Calculated properties

PBEsol on HSE06 geometries run on zinc-blende gallium phosphide in No. 216, gallium-site palladium, charge 0, spin 3/2, about Td symmetry, nucleus: Ga with 4 P at 2.36 Å, 5.45 Å from the atom with the most spin, mean of 6 alike (remark: the ground state is unsure; the isotropic part lacks core polarization) finished: gallium-69 contact hyperfine constant = 0.41 MHz, axial hyperfine coupling constant b of ⁶⁹Ga (with A∥ = a + 2b) = 0.07 MHz